DFT results

Calculations on Zr2InS4 in P2/m, no. 10 with HSE06 yield a density of states within about 0.4 eV of the Fermi level of 0.280 states/eV per atom.

With AM05, we obtain for a Ge_{Bi} center in rhombohedral Bi in R-3m, no. 166 (substitution level 1/32) (remark: doubtful) a density of states within about 0.4 eV of the Fermi level of 0.260 states/eV per atom.

With vdW-DF2, we obtain for Sr2PbGe2 in Cmmm, no. 65 a density of states within about 0.4 eV of the Fermi level of 0.391 states/eV per atom.

Calculations on Ca2Ni2Zn in Immm, no. 71 with BLYP yield a density of states within about 0.4 eV of the Fermi level of 0.540 states/eV per atom.

With HSE12s, we obtain for a Ta_{Pd} center in kotulskite (PdTe) (substitution level 1/16) a density of states within about 0.4 eV of the Fermi level of 0.477 states/eV per atom.

With HSE06, we obtain for Li substituting for Mg in Mg3Y3Cu2Ga in P-62m (1 in 9) a density of states within about 0.4 eV of the Fermi level of 0.571 states/eV per atom.

With BLYP+SOC, we obtain for NiCu3Al2 in P3m1, no. 156 a density of states within about 0.4 eV of the Fermi level of 0.503 states/eV per atom.

Calculations on a neutral H_{i} center in ordered Ba0.5Sr0.5Zn in P4/mmm, no. 123 (32-atom simulation cell) with BEEF-vdW yield a density of states within about 0.4 eV of the Fermi level of 0.746 states/eV per atom.

With r2SCAN, we obtain for YbPdIr in Imma (remark: doubtful: two programs disagree under PBEsol) a density of states within about 0.4 eV of the Fermi level of 0.520 states/eV per atom and an energy of mixing from YbIr2 and YbPd2 in the Fd-3m structure of 32.26 meV/atom.

Calculations on a neutral H_{i} center in ScPdAuAg in I-4m2, no. 119 (32-atom simulation cell) with HSE06 yield a density of states within about 0.4 eV of the Fermi level of 0.288 states/eV per atom.

With BLYP, we obtain for CaLa2YIn8 in R3m, no. 160 a density of states within about 0.4 eV of the Fermi level of 0.631 states/eV per atom.

Calculations on a neutral v_{Ti} center (next to 5 Nb and 5 Ti) in Ti3Nb2 in I4/mmm, no. 139 (25-atom simulation cell) with r²SCAN+SOC yield a density of states within about 0.4 eV of the Fermi level of 1.301 states/eV per atom.